Crystal, Space group, System, Functional, Remark, Result
β-trisilicon tetranitride, -, "Y substitutional on Si, with the pure elements as reservoirs", r²SCAN with HSE06 band edges, not converged with the cell's size; not checked against measurements, defect formation energy E^f for a mid-gap Fermi level 1.72 eV; equilibrium charge state for a mid-gap Fermi level -1 e
Al2 Ca1, Fd-3m, interstitial C, PBEsol + defect scattering theory, not checked against measurements, dρ_0/dc (c → 0) 15.1 μΩ cm per at.%
cadmium(II) telluride, F-43m, "APB on (110), after sliding sideways from the ideal structure, with 2×10²⁰ free holes per cm³", r²SCAN, not checked against measurements, fault energy per unit area 929 mJ/m²
the reaction Ru(dmbd)(CO)3* + O* → Ru(CH3C(CH)C(CH2)CH3)(CO)3* + OH* on Ru(10-11), -, "dmbd: 2,3-dimethylbutadiene", harmonic transition-state theory on rev-vdW-DF2, this method missed its lab check on barriers, "log10 of the forward rate constant in s⁻¹ at 200 °C, per site at unit coverages -2.1; log10 of the forward rate constant in s⁻¹ at 300 °C, per site at unit coverages 0.7; log10 of the forward rate constant in s⁻¹ at 400 °C, per site at unit coverages 2.6; log10 k_b (s⁻¹ per site, unit coverages) at 300 °C -0.9"
gas-phase reaction GeH3(NMe2) → GeH3 + NMe2, -, -, CCSD(T)//PBE0-D3(BJ), not checked against measurements, bond dissociation enthalpy (BDE) at 298 K 302.7 kJ/mol
"Cu native-oxide surrogate, Cu2O(100) with 5.6 bridging OH per square nanometer", -, "reaction HfCp(NMe2)3 → Hf(C5H5)(NMe2)2* + NMe2* (with further changes of bonds; HfCp(NMe2)3 = (cyclopentadienyl)tris(dimethylamido)hafnium), 1.43 nm² cell, gas at 10 Pa", transition-state theory on rev-vdW-DF2//r²SCAN+rVV10, this method missed its lab check on sticking probabilities; a lower path may exist; with estimated vibrations, "log k (base 10, k in s⁻¹) for the surface reaction from the adsorbed state at 250 °C 4.6"
indium gallium zinc oxide, P2/m, "S substitutional on O, with its cations ordered, on the O site with 1 Ga + 3 In neighbours at a mean 2.15 Å, net spin 1 μB at charge +5 and 0 μB at charge +4, in a metastable form at charge +4", DD-r²SCAN, it has rearranged away from the named sites; one charge is never the lowest (negative U); an unsure charge correction, "ΔQ (+5/+4) 2.97 amu^½ Å; max. atomic displacement, +5/+4 0.36 Å"
amorphous indium zinc oxide with an atomic In:Zn ratio of 2:1, -, O atom (of those within 4 Å) whose 1s level changes most at an O vacancy (charge 0), r²SCAN ΔSCF, not checked against measurements; a learned potential made the glass; some sites may ionize in a larger cell, "O 1s BE shift vs. the defect-free film's O mean (average of 5 sites) -0.08 eV; O 1s BE shift vs. the defect-free film's O mean (lowest of 5 sites) -0.33 eV; E_b(O 1s, highest of 5 sites) − E_b(O 1s, defect-free film mean) 0.40 eV; O 1s XPS BE shift variability between sites (1 SD, n = 5) 0.28 eV"
a-InGaZnO (In:Ga:Zn = 3:1:1), -, "O atom (of a hydroxyl; neighbours Zn at 2.11 Å (which has 4 O), In at 2.26 Å (6 O), In at 2.28 Å (5 O); H at 0.977 Å; 0.98 Å from the defect) at interstitial H (charge +1; as a hydroxyl; nearest metals In at 2.6 Å, In at 2.7 Å, Zn at 2.9 Å, In at 2.9 Å and In at 3.1 Å), 1 eV broadening, energy scale calibrated to ZnO's measured peak", r²SCAN with a full core hole, not checked against measurements; a learned potential made the glass, "O K-edge absorption cross section at the 1st of 4 peaks 1.23 Mb; σ_abs at O K-edge peak 2 of 4 1.14 Mb; O K-edge absorption cross section at the 3rd of 4 peaks 0.53 Mb; O K-edge NEXAFS peak height (absolute cross section, 4th of 4 peaks) 0.42 Mb"
rhombohedral molybdenum(IV) sulfide, -, interstitial Ru, r²SCAN+rVV10, the spin is unsure; a lower state may be missing, Ru local moment for q = 0 (PAW sphere) 0.83 μB; Ru local moment for q = -1 (PAW sphere) 0.35 μB
fluorinated (001) surface of monoclinic HfO2 with a bridging F coverage of 7.6 nm⁻², -, "C atom (in C3H9Si; bonded to 3 H and Si; C-Si 1.86 Å; one of 2 alike) of reacted SiMe3Cl (split into C3H9Si (on O) and Cl (on Hf)), coverage 0.95 per nm²", PBEsol ΔSCF on r²SCAN+rVV10 geometries, "its lab check passed, but had no case like this; one of several forms of this termination; the surface is metastable, as it has a lower form; other products may be lower", carbon 1s ionisation energy referred to the adsorbate-free surface's vacuum level after calibration against a single measured line 289.34 eV
reaction of [Fe(H2O)6]²⁺ with C2H6O7P2²⁻ in water to give [Fe(C2H6O7P2)(H2O)4] and 2 H2O, -, "ligand, in any protonation state: 1-hydroxyethane-1,1-diphosphonate", ωB97M-V/C-PCM//B3LYP-D4 with no outer waters, the same calculation in ωB97M-V/SMD missed its lab check, log10 of the stability constant at 25 °C 22.2
the gas-phase dissociation GaH(AsH3) → Ga(AsH3) + H, -, -, B2GP-PLYP-D3(BJ)//ωB97X-D3(BJ), not checked against measurements, bond dissociation energy (BDE) at 0 K 2.73 eV
gas-phase reaction Al(CH3CH(CH2)CH3)2F → Al(CH3CH(CH2)CH3)(CH3)F + CH3CHCH2, -, -, transition-state theory on r²SCAN-D4//PBE0-D3(BJ) with Lindemann falloff, the same calculation in ωB97M-V missed its lab check on main-group rates, "log10(k_uni/s⁻¹) at 300 °C, 100 Pa N2 buffer gas 1.1"
"silicon (001) (clean, 2x1 reconstruction)", -, "band of the wag of SiH2 bonded to C and Ge (mixed with the rock of CH3 bonded to Si; one mode per cell) at the reacting site after the step SiH3CH3(g) → SiH2CH3* + H* (at neighbouring atoms of two dimers in one row (bare Ge and bare Ge)), 2.4 nm² cell", rev-vdW-DF2, the product may have lower forms, harmonic normal-mode frequency 645 cm^-1
reaction Ir(EtCp)(cod)* → Ir(cyclo[CCH2CH2CHCHCH2CH2CH])(EtCp)* + H* on Ir(111) precovered with 5.0 O per nm², -, "1.61 nm² cell, cod: 1,5-cyclooctadiene", rev-vdW-DF2, "this method missed its lab check on clean surfaces' barriers; the barrier may be too high, as the path starts above the reactants' lowest state", "forward barrier E_a,fwd, referenced to the adsorbed reactant 0.97 eV; E_TS(covered) − E_TS(clean), both relative to the gas phase 0.28 eV"
a free-standing (101) film of 6 cation layers cut from tetragonal (P42/nmc) HfO2, -, "indexed on a 3.6 × 3.6 × 5.2 Å cell, 1×2 cell, bare, doped with 1 Si for Hf per 89 Å² cell, dopants in the middle layers", r²SCAN+rVV10, not checked against measurements, average effective coordination number of Si 4.0; average length of the bonds formed by silicon 1.683 Å; mean QTAIM charge of Si 3.20 e; average bond vector change in regions remote from the dopants 0.13 Å
hexagonal lanthanum(III) oxide, -, "oxygen divacancy, charge -3, spin 3/2, on the O site with 4 La at a mean 2.39 Å and the O site with 4 La at a mean 2.39 Å, about C2h symmetry, nucleus: O with 4 La at 2.33 to 2.44 Å, 4.6 Å from the atom with the most spin, mean of 4 alike", DD-PBE0 on HSE06 geometries, the ground state is unsure, isotropic part of the ¹⁷O hyperfine tensor -0.41 MHz; ¹⁷O axial hyperfine parameter b with A∥ = a + 2b -0.64 MHz; N↑ − N↓ in the atom's Voronoi cell 0.043 electrons
amorphous Al2O3 with 7.2 OH per 100 Å² of surface, -, "reaction [C2H5O]* + MoO2Cl2 → Cl* + [C2H5O]MoO2Cl at a full inhibitor layer of ethanol (bound by EtOH + OH* → C2H5O* + H2O; 5.4 per nm²), 1.11 nm² cell", HSE06-D3(BJ)//r²SCAN+rVV10, not checked against measurements; one patch of a glass that a learned potential made; the separated products may be too high; the slab has a lower form, "reaction energy including product desorption, relative to the separated reactants -0.10 eV"
gaseous Ru(C2H4)(CO), -, name: carbonyl(ethylene)ruthenium, ωB97M-V//ωB97X-D3(BJ), a ground state's spin is unsure, cation energy change on optimisation from the neutral molecule's geometry -0.20 eV; energy change on structural relaxation of the anion after vertical electron attachment -0.46 eV
"amorphous MoO3 surface bearing 4.1 OH groups per square nanometer, a model of the native oxide on Mo metal", -, "reaction O-H* + Ru(tmm)(CO)3 → O-Ru(CO)3(tmm·H)* (Ru(tmm)(CO)3 = tricarbonyl(trimethylenemethane)ruthenium) at a full inhibitor layer of (dimethylamino)trimethylsilane (bound by SiMe3(NMe2) + H* → SiC3H9* + C2H7N; 2.7 per nm²), 1.46 nm² cell", HSE06-D3(BJ)//r²SCAN+rVV10, "not checked against measurements; a surface atom is drawn up, over an unknown barrier; one patch of a glass that a learned potential made", ΔE_r for forming the adsorbed products from the non-interacting reactants 0.10 eV
Al-for-Ti substitution at the (113) twin interface in TiSi2 with the C54 structure, -, "substituting on the most open Ti site, one solute atom per 0.72 nm², with a the shortest axis and c the longest", r²SCAN, not checked against measurements, "segregation energy E_seg (zero: solute substituting in bulk TiSi2, negative: bound) -0.83 eV"
IrSi, Pnma, 0.2 at.% excess Ir, r²SCAN + transition-state theory with r²SCAN vibrations, "this method missed its lab check on diffusion in compounds; the perfect crystal would probably distort at 0 K; the crystal distorts easily, so it may depend on the cell; may not be converged with the cell's size; a lower path may exist", "local Arrhenius slope at 300 °C, as an activation energy, of the net-transport (not tracer) diffusivity of Si in the b direction 1.21 eV; lg D of Si parallel to b at 100 °C, mass-transport diffusivity rather than tracer diffusivity, D in cm² s⁻¹ -22.7; lg D of Si parallel to b at 300 °C, mass-transport diffusivity rather than tracer diffusivity, D in cm² s⁻¹ -17.0; lg D of Si parallel to b at 400 °C, mass-transport diffusivity rather than tracer diffusivity, D in cm² s⁻¹ -15.4; pre-exponential factor of the net-transport (non-tracer) diffusion coefficient of Si along the b axis 5e-07 cm²/s; activation volume for net-transport (non-tracer) diffusion of Si along the b axis 0.78 atomic volumes"
cleavage of the Ti–O bond by HF in water for the Ti(OH)3-OTi(OH)3 cluster model of TiO2, -, "3 further explicit waters, etchant at 1 mol/L, a path on which the metal first binds the new group", LC-ωPBE-D3(BJ)/SMD//B3LYP-D4, "this method missed its lab check; includes the metal's uptake of water; the metal may hold too few waters; forms with a further bridge, which can be much lower, were left out", "relative Gibbs energy of the pre-reactive complex (25 °C, separated reactants as zero) 20.6 kJ/mol; free energy of intermediate 1 (bond not yet cleaved, new ligand other than water bound to the metal) at 25 °C with respect to the separated reactants -22.8 kJ/mol; Gibbs free energy of TS2 (3 H transfers) relative to the separated reactants at 25 °C 14.5 kJ/mol; ΔG of the second intermediate vs. separated reactants (bond intact, new ligand other than H2O on the metal, 25 °C) -7.1 kJ/mol; TS3 free energy vs. free reactants (Ti-O bond rupture, 25 °C) 18.3 kJ/mol; ΔG of the product complex vs. separated reactants (25 °C) 6.9 kJ/mol"